First-principles data

According to GGA-PBEsol, rhombohedral BaIrZnIn (space group No. 160) has a density of states within about 0.4 eV of the Fermi level of 0.582 states/eV per atom.
At the mBEEF level, the Li_{Au} defect (site 1 of 3) in orthorhombic Sr2MgAu4In3 (space group No. 21) (sublattice concentration 1/12) shows a density of states within about 0.4 eV of the Fermi level of 0.481 states/eV per atom.
According to GGA-PBEsol, the neutral Va_{Ge} defect (site 4 of 12) in rhombohedral Ge6C (space group No. 160) (42-atom supercell) has a density of states within about 0.4 eV of the Fermi level of 0.203 states/eV per atom.
At the LDA level, the neutral Co_{i} defect in hexagonal Sc6CoTe2 (space group No. 189) (27-atom supercell) shows a density of states within about 0.4 eV of the Fermi level of 0.918 states/eV per atom.
According to MN15-L, cubic TaCr2 (space group No. 227) has a density of states within about 0.4 eV of the Fermi level of 0.931 states/eV per atom.
According to r²SCAN, the Ti_{Ca} defect (next to 12 Al, 3 Ba and 1 Ca) in trigonal ordered Ba0.25Ca0.75Al2 (space group No. 156) (sublattice concentration 1/9) (remark: doubtful: the run may have ended in a false, metastable or unconverged electronic or spin state) has a density of states within about 0.4 eV of the Fermi level of 0.487 states/eV per atom, a net spin moment of the cell of 0.029 μB and a largest spin moment on one atom of 0.022 μB.
At the r²SCAN level, Au (space group Im-3m) shows a density of states within about 0.4 eV of the Fermi level of 0.268 states/eV per atom.
According to HSE06, Ti3Mo3PtAl (space group R3) has a density of states within about 0.4 eV of the Fermi level of 0.646 states/eV per atom.
At the LDA level, cubic IrSn2 (space group No. 225) shows a density of states within about 0.4 eV of the Fermi level of 0.420 states/eV per atom.
According to HISS, a neutral vanadium-on-tungsten antisite (14-fold site) in tetragonal V4W5 (space group No. 139) (27-atom supercell) has a density of states within about 0.4 eV of the Fermi level of 0.727 states/eV per atom.
According to OFR2, the neutral Hf_{i} defect in trigonal ordered Hf0.75Zr0.25Se0.75Te1.25 (space group No. 156) (48-atom supercell) has a density of states within about 0.4 eV of the Fermi level of 0.315 states/eV per atom.
According to optB88-vdW, the neutral Va_{In} defect in cubic Na3AuIn2 (space group No. 227) (24-atom supercell) has a density of states within about 0.4 eV of the Fermi level of 0.372 states/eV per atom.
According to r²SCAN, the neutral Ti_{i} defect in hexagonal Ti4ZnInN2 (space group No. 187) (32-atom supercell) has a density of states within about 0.4 eV of the Fermi level of 0.505 states/eV per atom.
At the SCAN+rVV10 level, Hf substituting for Fe in FeGe2 (space group I4/mcm) (1 in 8) shows a density of states within about 0.4 eV of the Fermi level of 0.397 states/eV per atom, a spin polarisation near the Fermi level of -9.40 % and a largest spin moment on one atom of 2.255 μB.
At the optB86b-vdW level, monoclinic Ca5NbO6 (space group No. 12) shows a density of states within about 0.4 eV of the Fermi level of 0.504 states/eV per atom.
According to HSE06, a neutral Ir vacancy (site 2 of 3) in MoIr2Co (space group Amm2) (32-atom cell) has a density of states within about 0.4 eV of the Fermi level of 0.428 states/eV per atom, a spin polarisation near the Fermi level of 13.24 % and a largest spin moment on one atom of 2.004 μB.
At the r²SCAN+SOC level, a neutral B interstitial in Ti5Mo3 (space group Pmm2) (32-atom cell) shows a density of states within about 0.4 eV of the Fermi level of 1.224 states/eV per atom.
At the r²SCAN+rVV10 level, hexagonal SrNi2Zn3 (space group No. 191) shows a density of states within about 0.4 eV of the Fermi level of 0.483 states/eV per atom.
According to r²SCAN+SOC, the Cu_{Zn} defect (site 2 of 2) in tetragonal Zr4NiZn3 (space group No. 123) (sublattice concentration 1/12) has a density of states within about 0.4 eV of the Fermi level of 0.768 states/eV per atom.
At the MS-PBEl level, Ni substituting for Co in RuCo2PtAl4 (space group C2/m) (1 in 8) shows a density of states within about 0.4 eV of the Fermi level of 0.329 states/eV per atom.
At the SG4 level, the La_{Ca} defect (14-fold site) in rhombohedral Ca4AuAg2In (space group No. 166) (sublattice concentration 1/16) shows a density of states within about 0.4 eV of the Fermi level of 0.608 states/eV per atom.
At the r²SCAN level, rhombohedral Cr2AlC (space group No. 160) shows a density of states within about 0.4 eV of the Fermi level of 0.805 states/eV per atom.
At the optB86b-vdW level, Fe11Co (space group P-6m2) shows a density of states within about 0.4 eV of the Fermi level of 1.370 states/eV per atom.
At the GGA-PBEsol level, tetragonal La4BiTe7 (space group No. 115) (remark: doubtful) shows a density of states within about 0.4 eV of the Fermi level of 0.217 states/eV per atom.